First-principles data

r²SCAN predicts that Ba2ZrSnO6 (Fm-3m) (remark: doubtful) has a hole eff. mass (directional harmonic avg.) of 1.229 mₑ.